{"formula": "the gas-phase abstraction Al(CH3)3 + OH → Al(CH2)(CH3)2 + H2O", "xc": "PW6B95-D3(BJ)//ωB97X-D3(BJ)", "enthalpy of reaction at 298 K [kJ/mol]": -77.4}
{"formula": "amorphous SiO₂ with 4.1 OH/nm²", "case": "band of the rock of CH3 bonded to C (mixed with the rock of CH3 bonded to N; the 2nd highest in wavenumber of 4 such; 4 modes per cell) at the reacting site after the step O-H* + Hf(NEtMe)4 → O-Hf(NEtMe)3* + HNEtMe, simulation cell of 1.5 nm²", "xc": "rev-vdW-DF2", "remark": "not checked against measurements; one small patch, and a learned potential made the glass; the product may have lower forms", "infrared intensity I⊥ (per cell, field perpendicular to the surface plane) [km/mol]": 15}
{"formula": "dissociation of SiHBr₃* into SiBr₃* and H* on Si-terminated hexagonal MoSi₂(101̄1)", "xc": "optB88-vdW//rev-vdW-DF2", "remark": "not checked against measurements; the surface itself rearranges", "surface reaction energy ΔE, each adsorbate in its own cell [eV]": -0.73}
{"formula": "the reaction Mo((CH3)3CN)2Cl2* + Si(CH3)3* → Mo((CH3)3CN)2Cl* + SiCl(CH3)3* on Mo(110)", "xc": "rev-vdW-DF2", "d(Mo–Cl) at the transition state for the bond being cleaved [angstrom]": 3.32, "length of the forming Cl-Si bond in the transition state [angstrom]": 2.41, "magnitude of the TS imaginary frequency with the slab atoms held fixed [1/cm]": 161, "q_Bader(ads) at the TS [e]": -1.56, "zero-point energy contribution to the forward activation barrier [eV]": 0.02}
{"formula": "Cl on the Al site at the Σ5 (210)[001] symmetric tilt grain boundary of L1_2 Al₃Sc", "case": "solute coverage 0.89 atoms/nm²", "xc": "RPBE", "remark": "not checked against measurements", "segregation energy at the most favourable site relative to the corresponding bulk Al₃Sc site, negative if bound [eV]": -1.27}
{"formula": "polar orthorhombic Hf₀.₅Zr₀.₅O₂ (space group 29) with cation-site Ba at 6.25% and compensating O vacancies on 3.12% of the O sublattice", "case": "one Hf₁₅Zr₁₅Ba₂O₆₂ quasi-random supercell as a single-domain (001) film, equibiaxial strain of -2%, Voigt axes set with 1 on the long axis and 3 on the polarization vector counted from the fluorite structure", "xc": "r2SCAN+rVV10", "remark": "not checked against measurements; functionals disagree widely", "piezoelectric strain coefficient d33,f of a clamped thin film, normal to the film plane [pm/V]": -3.04}
{"formula": "one Pd adatom on free-standing graphene with a H-saturated four-atom hole (one C and its three neighbours removed), one H per each of 6 edge atoms", "xc": "rev-vdW-DF2 on r2SCAN+rVV10 geometries", "remark": "not checked against measurements; leaving the opening costs more", "cross-layer diffusion barrier starting at the landing site [eV]": 0.48}
{"formula": "amorphous indium gallium zinc oxide with an atomic ratio of In:Ga:Zn = 5:1:3", "case": "Zn atom (bonded to 4 O at 1.94 to 2.06 Å), melt-quench model no. 4, without defects", "xc": "DFT (r2SCAN)", "remark": "such values missed their lab check; a learned potential made the glass", "C_Q(⁶⁷Zn) [MHz]": 21.5, "quadrupolar asymmetry parameter ηQ": 0.14}
{"formula": "zinc-blende GeSi", "sg": "F-43m", "case": "Hf on Ge's site, ordered model, neutral, Hf relaxed off the site, 1e20 defects/cm³", "xc": "HSE06 (partly with r2SCAN force constants) + T-matrix and Boltzmann transport", "remark": "the same calculation in r2SCAN missed its lab check; from a small supercell, whose images affect the defect strongly; the real, disordered material conducts heat much less well", "lattice thermal conductivity at room temperature with defect scattering from the mass difference only [W/mK]": 53.2, "lattice thermal conductivity at room temperature with defect scattering from force-constant changes only [W/mK]": 38.5}
{"formula": "wurtzite CoO(0001) with 5.7 bridging OH per nm² (a model of native cobalt oxide)", "case": "reaction O-H* + Hf(NEtMe)4 → O-Hf(NEtMe)3* + HNEtMe (Hf(NEtMe)4 = tetrakis(ethylmethylamido)hafnium), supercell area of 1.40 nm²", "xc": "HSE06-D3(BJ)//r2SCAN+rVV10", "remark": "not checked against measurements", "reaction energy with the products still adsorbed, referenced to the separated reactants [eV]": -3.04, "reaction energy from the separated reactants to the separated products [eV]": -2.42, "energy required to desorb the gaseous product [eV]": 0.61}
{"formula": "AlN with dual cation substitution by Zn (8.33%) and Ta (4.17%) in the layered-hexagonal (h-BN-type) phase, layers held planar", "case": "0 GPa, Al₄₂Zn₄Ta₂N₄₈ quasirandom supercell, single configuration", "xc": "r2SCAN+rVV10", "cell volume normalized per cation site [Å^3]": 19.99, "ratio of the c to the a lattice parameter": 1.268}
{"formula": "gaseous tBuCOOH", "case": "name: pivalic acid", "xc": "B2GP-PLYP-D3(BJ)//ωB97X-D3(BJ)", "IP_vert [eV]": 10.39, "AIE [eV]": 9.95}
{"formula": "Hf(OtBu)4 adsorbed on TiN(111), with a full layer of O in the places of the next N", "case": "molecularly adsorbed at 0.68 per nm²", "xc": "r2SCAN+rVV10", "remark": "an idealized termination; a bond of the surface opens", "shortest O-Ti bond length between adsorbate and surface [angstrom]": 2.01, "largest change in d(Hf–O) from the free to the adsorbed molecule [angstrom]": 0.241, "largest change in d(C–O) from the free to the adsorbed molecule [angstrom]": 0.097, "largest Δd(C-C) on adsorption [angstrom]": -0.012}
{"formula": "amorphous Al2O3 with 7.2 OH per nm²", "case": "reaction O-[C4H12NSi]* + AlMe2(OiPr) → O-AlMe(OiPr)* + [C4H12NSi]Me (AlMe2(OiPr) = isopropoxodimethylaluminium) at a full inhibitor layer of bis(dimethylamino)dimethylsilane (bound by SiMe2(NMe2)2 + H* → SiC4H12N* + C2H7N; 1.8 per nm²), 1.11 nm² cell", "xc": "ωB97M-V//r2SCAN+rVV10", "remark": "not checked against measurements; one patch of a glass that a learned potential made; the slab has a lower form", "energy of the transition state with respect to the separated reactants [eV]": 0.63, "activation energy from the adsorbed state [eV]": 2.60, "reaction energy with the products still adsorbed, referenced to the separated reactants [eV]": -1.29, "reaction energy from the separated reactants to the separated products [eV]": 0.16}
{"formula": "InSb", "sg": "F-43m", "case": "C on Sb's site at the intrinsic stacking fault on (111), charge -1", "xc": "PBEsol on rescaled r2SCAN geometries (VASP)", "remark": "not checked against measurements; the reference site may not be converged; uncertain by about 0.005 eV from the potential step across the fault", "dopant segregation energy at the site closest to the fault plane, taken from the side of the polar fault with the lower dopant energy, negative values meaning segregation is favored [eV]": 0.055, "dopant segregation energy at the most favorable site near the fault, taken from the side of the polar fault with the lower dopant energy, negative values meaning segregation is favored [eV]": 0.026}
{"formula": "Si(100)-(2×1):H,OH with one of each on every dimer and all OH along the same edge of the row", "case": "surface Si atom (bonded to 3 Si, and to F of the adsorbate; 1.5 Å below the adsorbate-free surface's top heavy atom) beside reacted XeF2 (split into Xe (with no bond to the surface) and 2 × F (on Si)), adsorbate coverage of 0.85 per nm²", "xc": "r2SCAN on r2SCAN+rVV10 geometries", "remark": "other products may be lower", "Bader charge on Si in the ground state [e]": 0.80, "Bader charge of Si with the core hole (hole charge included) [e]": -0.25}
{"formula": "InGaZnO₄ in the amorphous state", "case": "O atom (neighbours Ga at 1.85 Å (which has 4 O), In at 2.12 Å (5 O), In at 2.19 Å (4 O); 3.22 Å from the defect) at an O vacancy (charge +1; the missing O was bonded to 1 In and 3 Zn; nearest metals Zn at 1.9 Å, Zn at 2.0 Å, In at 2.2 Å, Zn at 2.4 Å and Ga at 3.4 Å)", "xc": "LAK on r2SCAN geometries", "remark": "a learned potential made the glass; it may ionize in a larger cell; this form is never the stable one in HSE06", "spin-up minus spin-down s-electron count in the atomic PAW sphere [electrons]": 0.011, "atomic p spin population (PAW sphere) [electrons]": 0.042}
{"formula": "missing O atom with N added, near the boundary of amorphous HfO₂ on amorphous In₃GaZn₂O₈", "case": "at a depth of 0.5 Å in amorphous In₃GaZn₂O₈ from interface 2", "xc": "DFT (r2SCAN)", "remark": "one site in one model; not checked against measurements", "energy gain on capture of a free N atom (positive if bound) without change of the charge state 0 [eV]": 4.40}
{"formula": "free-standing monolayer GeS (puckered)", "xc": "rev-vdW-DF2", "calculated E_gap [eV]": 1.65}
{"formula": "amorphous indium gallium zinc oxide with an atomic ratio of In:Ga:Zn = 1:2:1", "case": "O atom (of a hydroxyl; neighbours Zn at 1.99 Å (which has 4 O), Zn at 2.03 Å (4 O), Zn at 2.09 Å (4 O); H at 0.967 Å; 0.97 Å from the defect) at interstitial H (charge +1; as a hydroxyl; nearest metals Zn at 2.5 Å, Zn at 2.5 Å, Zn at 2.5 Å, Ga at 3.2 Å and Ga at 3.2 Å)", "xc": "DFT (r2SCAN)", "remark": "such values missed their lab check; a learned potential made the glass", "¹⁷O C_Q [MHz]": -6.37, "quadrupolar asymmetry parameter ηQ": 0.16}
{"formula": "amorphous HfO₂ with 6.7 OH/nm²", "case": "reaction O-H* + HfCp2Cl2 → O-Hf(C5H5)Cl2* + CpH (HfCp2Cl2 = dichlorobis(cyclopentadienyl)hafnium) at a full inhibitor layer of bis(dimethylamino)dimethylsilane (bound by SiMe2(NMe2)2 + H* → SiC4H12N* + C2H7N; 1.7 per nm²), less one molecule per cell,, supercell area of 1.19 nm²", "xc": "ωB97M-V//r2SCAN+rVV10", "remark": "not checked against measurements; one patch of a glass that a learned potential made", "reaction energy with the products still adsorbed, referenced to the separated reactants [eV]": -1.42, "reaction energy from the separated reactants to the separated products [eV]": -0.66}
{"formula": "W(110) with Pd in a quarter of its top layer", "xc": "DFT (PBEsol)", "remark": "the added element's arrangement is assumed", "work function φ [eV]": 4.83}
{"formula": "Cu", "sg": "Fm3̄m, #225", "case": "(111) cleavage with Ca replacing Cu atoms at the fracture plane, 4.52 Ca atoms/nm² (1 per 4 primitive surface cells), charge-neutral supercell, cleaved between atomic layers 2.06 Å apart", "xc": "PBEsol on rescaled r2SCAN geometries", "remark": "the same calculation in r2SCAN missed its lab check", "segregation energy per Ca atom from the bulk to the relaxed fracture surface (negative for an embrittler) [eV]": -2.61, "relaxed (W_sep − W_sep,pure)/W_sep,pure [%]": -57.8}
{"formula": "Ru", "sg": "P63/mmc", "case": "in tension along [2-1-10], other stresses relaxed", "xc": "DFT (r2SCAN)", "true stress at 13.8% elongation [GPa]": 30.4, "true stress at 15% elongation [GPa]": 28.7}
{"formula": "fourth transition state in the aqueous cleavage of the Si-Si bond of SiHF2-SiH3 (a cluster model of silicon) by HF2⁻", "case": "3 further explicit waters, etchant at 1 mol/L, associative path; at this point: 2 H transfers", "xc": "ωB97M-V/SMD//B3LYP-D4", "IAO charge on the central Si atom [e]": 1.80, "leaving-silicon IAO charge [e]": -0.23}
{"formula": "SiClCH₃(a) → CH₃(a) + SiCl(a) on the Si-terminated (111) surface of TiSi₂ with the C54 structure", "xc": "harmonic transition-state theory on r2SCAN+rVV10//rev-vdW-DF2", "remark": "the same calculation in rev-vdW-DF2 missed its lab check on barriers", "log10(k1/s⁻¹), forward step, T = 200 °C": -1.8, "log10(k1/s⁻¹), forward step, T = 300 °C": 0.7, "log10(k1/s⁻¹), forward step, T = 400 °C": 2.5, "log10 of the site-normalized backward rate constant in s⁻¹ at unit coverages, 300 °C": 5.1}
{"formula": "surface reaction H₂O_ads → OH_ads + H_ads on Ir(111) with 13.6 × 10¹⁴ cm⁻² of preadsorbed F", "case": "A = 1.03 nm²", "xc": "rev-vdW-DF2", "remark": "not checked against measurements", "surface reaction energy ΔE, each adsorbate in its own cell [eV]": 1.32}
{"formula": "the reaction AlH(CH3)2I* + TaI4* → Al(CH3)2I* + TaHI4* on Al-terminated Al3Ta(110)", "xc": "optB88-vdW//rev-vdW-DF2", "remark": "the same calculation in rev-vdW-DF2 missed its lab check; close to its periodic image, so may depend on the cell's size; only an estimate, as no saddle converged; further bonds break past the saddle", "energy barrier measured from the isolated adsorbed reactants [eV]": 1.31}
{"formula": "SiH(NMe2)3 adsorbed on bare Ti(0001)", "case": "coverage 0.84 per nm², reacted: split into SiC6H17N3 (on Ti) and 2 × H (on Ti), 1 Si-H and 1 C-H bonds opened", "xc": "rev-vdW-DF2", "remark": "the same calculation in r2SCAN+rVV10 missed its lab check; the program warned about an electronic state; other products may be lower", "E_ads for reactive adsorption from the gas phase (negative if exothermic) [eV]": -4.61}
{"formula": "Ni2P", "sg": "P-62m", "case": "r2SCAN structure", "xc": "PBEsol + Boltzmann transport with a constant mean free path", "remark": "the same calculation in r2SCAN missed its lab check; a component's sign depends on the scattering that is assumed", "ordinary Hall effect (OHE) coefficient in a weak a-axis magnetic field at 295 K (negative for electrons) [×10⁻¹⁰ m³/C]": 1.35, "ordinary Hall resistivity per unit field ρH/B at 295 K for weak B along c (negative for electron-like conduction) [×10⁻¹⁰ m³/C]": 1.82, "orientation-averaged normal Hall coefficient at 295 K (low field, negative for n-type conduction) [×10⁻¹⁰ m³/C]": 1.51}
{"formula": "pristine Au(111)", "case": "ordered monolayer of the thiol C18H38S (R-SH → RS* + ½ H2, R = octadecyl), molecules packed at 5.49 per nm², 2 to a cell", "xc": "rev-vdW-DF2", "remark": "this kind of calculation missed its lab check; without the metal adatoms that real thiolates bind; such changes were mostly too negative; without the herringbone reconstruction", "Φ_coated − Φ_uncoated [eV]": -1.65}
{"formula": "gaseous NbI3", "case": "10 Pa in 100 Pa of N2", "xc": "unimolecular rate theory on r2SCAN-D4//PBE0-D3(BJ)", "remark": "the same calculation in ωB97M-V missed its lab check on main-group rates", "log10 of the upper limit to the total single-step unimolecular decomposition rate in s⁻¹ at 100 °C": -26.2, "log10 of the upper limit to the total single-step unimolecular decomposition rate in s⁻¹ at 200 °C": -18.1, "log10 of the upper limit to the total single-step unimolecular decomposition rate in s⁻¹ at 300 °C": -12.9, "log10 of the upper limit to the total single-step unimolecular decomposition rate in s⁻¹ at 400 °C": -9.4, "lower bound on the temperature at which the total one-step unimolecular decomposition rate reaches 0.01 s⁻¹ [°C]": 800}